{"compound": "reaction Ru(Me-amd)2(CO)2(g) + 2 N2H4(g) → Ru(s) + 8 HCN(g) + 2 CO(g) + 9 H2(g)", "system": "Me-amd: N,N'-dimethylacetamidinate", "method": "rev-vdW-DF2", "remark": "this method missed its lab check, putting depositions too far uphill", "electronic reaction energy [eV]": 14.25, "reaction free energy with each gas at 1 bar (200 °C) [eV]": 1.01, "reaction free energy with each gas at 1 bar (300 °C) [eV]": -1.19, "reaction free energy with each gas at 1 bar (400 °C) [eV]": -3.42}
{"compound": "amorphous InGaZnO_x (In/Ga/Zn molar ratio 1/1/2)", "system": "Ga atom (neighbours O at 1.85, 1.86 and 1.86 Å; H at 1.58 Å; nearest metal Zn at 2.89 Å; 1.58 Å from the defect) at interstitial H (charge -1; as H on metal; nearest metals Ga at 1.6 Å, Zn at 2.1 Å, Zn at 3.0 Å, In at 3.2 Å and Zn at 3.3 Å)", "method": "r2SCAN ΔSCF", "remark": "not checked against measurements; a learned potential made the glass; usually not the lowest form at this charge; includes a lasting rearrangement of the glass; without the cell's charged background, about 0.2 eV higher per unit of positive charge", "core-level Ga 2p binding-energy shift (relative to its element's mean in the defect-free film) [eV]": -0.18}
{"compound": "the gas-phase dissociative electron attachment e⁻ + SeI3 → SeI2⁻ + I", "method": "ωB97M-V//ωB97X-D3(BJ)", "remark": "not checked against measurements", "thermochemical threshold energy at 0 K [eV]": -2.28}
{"compound": "reaction SiH* → H* + Si* on Ru/Si-terminated CsCl-type RuSi(110)", "method": "rev-vdW-DF2", "remark": "this method missed its lab check", "activation barrier from the adsorbed reactant [eV]": 0.42}